DFT results

Crystal  System  Method  Remark  Result
amorphous HfO2 with 6.7 OH groups/nm²  Si atom (bonded to 2 H, and to 2 O and 2 Hf of the surface) of intact adsorbed SiH2, coverage 0.84 per nm²  r²SCAN ΔSCF on r²SCAN+rVV10 geometries  not checked against measurements; one small patch, and a learned potential made the glass; at best metastable, as a reacted form is lower; a bond of the surface opens  Si 2p3/2 core-level shift with respect to Si bound to 2 H atoms in gaseous SiH2 -3.19 eV; initial-state contribution to the Si 2p3/2 core-level shift relative to Si bonded to 2 H in gas-phase SiH2 -0.60 eV; Si 2p3/2 core-level shift minus its initial-state part, relative to Si bonded to 2 H in gas-phase SiH2 -2.59 eV
hydroxylated monoclinic ZrO2(-111), with 4.5 bridging OH per nm²  Si atom (bonded to 4 H, and to 2 O of the surface) of intact adsorbed SiH4, coverage 0.75 per nm²  PBEsol ΔSCF on r²SCAN+rVV10 geometries  not checked against measurements; a bond of the surface opens  Si 2p3/2 core-level shift with respect to Si bound to 4 H atoms in gaseous SiH4 -1.96 eV
α-cristobalite SiO2(101) with 4.9 single silanols per nm²  Si atom (in C3H9O4Si; bonded to 2 O and C, and to O of the surface) of the adsorbed product of the step O-SiMe2(OMe)* + O3 → O-SiMe(OMe)(OOOMe)* (earlier: SiMe2(OMe)2 binds at O-H and loses OMe as MeOH), coverage 0.61 per nm²  r²SCAN ΔSCF on r²SCAN+rVV10 geometries  not checked against measurements; the product may have lower forms  core-level Si 2p3/2 binding-energy shift (relative to Si bonded to 2 O and 2 C in gaseous SiMe2(OMe)2) 1.31 eV; initial-state part of the Si 2p3/2 shift (relative to Si bonded to 2 O and 2 C in gaseous SiMe2(OMe)2) 1.86 eV; final-state (screening) part of the Si 2p3/2 shift (relative to Si bonded to 2 O and 2 C in gaseous SiMe2(OMe)2) -0.55 eV
hydroxylated wurtzite ZnO(0001) (5.6 bridging OH/nm²)  Si atom (in Cl2HSi; bonded to H and 2 Cl, and to O of the surface) of reacted SiHCl3 (split into Cl2HSi (on O) and Cl (on Zn)), coverage 0.92 per nm²  PBEsol ΔSCF on r²SCAN+rVV10 geometries  not checked against measurements; the slab has an unscreened polarization field; other products may be lower  Si 2p3/2 binding energy shift vs. gaseous SiHCl3 (reference Si bonded to H and 3 Cl) -3.78 eV